Calculated properties

C7H16AgN3O4 in P-1 by r2SCAN+rVV10 -> average QTAIM charge of Ag 0.51 e, average QTAIM charge of C 0.23 e, average QTAIM charge of O -0.73 e, average QTAIM charge of N -0.45 e, average QTAIM charge of H 0.13 e
Zr4MoNi in F-43m by r2SCAN -> average QTAIM charge of Zr 0.97 e, average QTAIM charge of Mo -1.72 e, average QTAIM charge of Ni -2.15 e
rhombohedral Mg4Au3Sn in R-3m, no. 166 by r2SCAN -> average QTAIM charge of Mg 1.61 e, average QTAIM charge of Au -1.76 e, average QTAIM charge of Sn -1.15 e
MgZrPd4Zn2 in P4/mmm by r2SCAN -> average QTAIM charge of Mg 1.60 e, average QTAIM charge of Zr 1.73 e, average QTAIM charge of Pd -0.95 e, average QTAIM charge of Zn 0.24 e
triclinic C13H10BrN3O3 in P-1, no. 2 by r2SCAN+rVV10 -> average QTAIM charge of C 0.48 e, average QTAIM charge of H 0.13 e, average QTAIM charge of O -1.20 e, average QTAIM charge of N -1.30 e, average QTAIM charge of Br -0.02 e
rhombohedral Cu3Mn3Te8 in R-3m, no. 166 by r2SCAN -> average QTAIM charge of Cu 0.25 e, average QTAIM charge of Mn 0.91 e, average QTAIM charge of Te -0.43 e
monoclinic Y4Mg5Ni2 in P2/m, no. 10 by r2SCAN -> average QTAIM charge of Y 1.30 e, average QTAIM charge of Mg -0.06 e, average QTAIM charge of Ni -2.44 e
C20H12ClO2PS in P-1 by r2SCAN+rVV10 -> average QTAIM charge of C 0.02 e, average QTAIM charge of H 0.06 e, average QTAIM charge of P 1.98 e, average QTAIM charge of O -1.37 e, average QTAIM charge of S 0.14 e, average QTAIM charge of Cl -0.56 e
monoclinic Ba3Bi4O in P21/c, no. 14 by r2SCAN+rVV10 -> average QTAIM charge of Ba 1.34 e, average QTAIM charge of Bi -0.64 e, average QTAIM charge of O -1.43 e
YTi2CoIr in I4mm by r2SCAN -> average QTAIM charge of Y 1.69 e, average QTAIM charge of Ti 1.19 e, average QTAIM charge of Co -1.73 e, average QTAIM charge of Ir -2.34 e
monoclinic C10H8Hg2N6S4 in C2/c, no. 15 by r2SCAN+rVV10 -> average QTAIM charge of Hg 0.79 e, average QTAIM charge of C 0.46 e, average QTAIM charge of N -1.31 e, average QTAIM charge of H 0.07 e, average QTAIM charge of S 0.28 e
orthorhombic Fe13Zn3 in Amm2, no. 38 by r2SCAN -> average QTAIM charge of Fe 0.03 e, average QTAIM charge of Zn -0.12 e
monoclinic Ag5S2F in Cm, no. 8 by r2SCAN -> average QTAIM charge of Ag 0.43 e, average QTAIM charge of S -0.69 e, average QTAIM charge of F -0.77 e
AgPd2Te4 in Fd-3m by r2SCAN+rVV10 -> average QTAIM charge of Ag 0.06 e, average QTAIM charge of Pd -0.11 e, average QTAIM charge of Te 0.04 e
monoclinic Ti3Ni2Pt2As4 in Pm, no. 6 by r2SCAN -> average QTAIM charge of Ti 1.48 e, average QTAIM charge of Ni -0.17 e, average QTAIM charge of Pt -0.82 e, average QTAIM charge of As -0.62 e
orthorhombic GeTeSe in Pmm2, no. 25 by r2SCAN+rVV10 -> average QTAIM charge of Ge 0.68 e, average QTAIM charge of Te -0.15 e, average QTAIM charge of Se -0.53 e
hexagonal ScNi2Si in P63/mmc, no. 194 by r2SCAN -> average QTAIM charge of Sc 1.63 e, average QTAIM charge of Ni -0.80 e, average QTAIM charge of Si -0.02 e
monoclinic CaSn3S4 in Pm, no. 6 by r2SCAN+rVV10 -> average QTAIM charge of Ca 1.54 e, average QTAIM charge of Sn 1.02 e, average QTAIM charge of S -1.15 e
hexagonal YMnGe3 in P63/mmc, no. 194 by r2SCAN -> average QTAIM charge of Y 1.72 e, average QTAIM charge of Mn 0.54 e, average QTAIM charge of Ge -0.75 e
Ce8C4O3 in C2/m by r2SCAN -> average QTAIM charge of Ce 1.49 e, average QTAIM charge of C -1.89 e, average QTAIM charge of O -1.42 e
AgOsOCl4 in P-1 by r2SCAN+rVV10 -> average QTAIM charge of Ag 0.71 e, average QTAIM charge of Os 1.90 e, average QTAIM charge of O -0.88 e, average QTAIM charge of Cl -0.43 e
Y12Mn5C15 in P-62m by r2SCAN -> average QTAIM charge of Y 1.77 e, average QTAIM charge of Mn 0.40 e, average QTAIM charge of C -1.55 e
LaSc4In5 in P4/mmm by r2SCAN -> average QTAIM charge of La 1.08 e, average QTAIM charge of Sc 1.33 e, average QTAIM charge of In -1.28 e
orthorhombic Ta3VMo8 in Immm, no. 71 by r2SCAN -> average QTAIM charge of Ta 0.55 e, average QTAIM charge of V 0.75 e, average QTAIM charge of Mo -0.30 e